{"formula": "In5P2As2Sb", "sg": "Cm", "case": "(010) surface, 8.6 Å film", "xc": "HSE", "electron affinity [eV]": 3.74}